monoclinic scandium tellurite (Sc2(TeO3)3) (P2_1/c) / an optimally tuned hybrid (PBE-based, with a spin-orbit correction) / computed E_g^dir − E_g (optimally tuned hybrid) 0.03 eV
triclinic gold scandium oxide (AuSc3O6) (P-1), (110) face / r2SCAN / surface energy σ 0.85 J/m2
chalcopyrite CuGaTe2 (I-42d), temperature: 300 / HSE06 / κ_L along the highest-κ_L direction (BTE, HSE06, 300 K) 10.24 W/mK / mean phonon thermal conductivity κ_ph at 300 K for isotopically pure material (Boltzmann transport, HSE06) 10.11 W/mK / τ_4ph⁻¹/τ_tot⁻¹ for heat-carrying phonons at T = 300 K (HSE06, Boltzmann equation) 15.1 % / HSE06 BTE mean free path Λ_50 at 50% thermal conductivity accumulation at 300 K 159.7 nm / HSE06 lattice thermal conductivity in the a direction at 300 K from the phonon BTE 9.78 W/mK / lattice thermal conductivity κ_b at 300 K from HSE06 BTE calculations 9.78 W/mK; vs lab value: thermal conductivity = 0.064 W/(cm K) (chalcopyrite)
hexagonal iron gallium germanide (Fe3GaGe2) (P6/mmm) / r2SCAN, quasi-harmonic to first order / α_V/3 at 300 K (r2SCAN) 11.3 ppm/K / mean linear CTE (300–1000 K, r2SCAN) 12.2 ppm/K / r2SCAN-calculated mean Grüneisen constant at 300 K 1.59 / isochoric temperature derivative of pressure at 300 K from r2SCAN 4.18 MPa/K
monoclinic cesium indium sulfide (CsIn5S8) (C2/m) / r2SCAN+rVV10 / computed energy gap 1.93 eV
Ag2SiSe3 (P21/c) / r2SCAN, at 300 K with vibrations / vibrationally corrected r²SCAN volume at 300 K 24.77 Å3/atom
tetragonal lanthanum aluminum oxide (La4Al3O10) (I4/mmm), wavelength: 555, thickness: 200 / PBEsol / lowest plasma energy ħω_p over all polarisations 0.73 eV / ratio of the second-largest to the largest principal plasma energy 1 / R at 555 nm 13 % / plasmonic figure of merit −ε′/ε″ at 555 nm 0.00 / lightness L* 42.2 / red–green coordinate a* -4
InZr4N3 (P63/mmc) / linear response in r2SCAN / electron-phonon coupling constant λ 0.36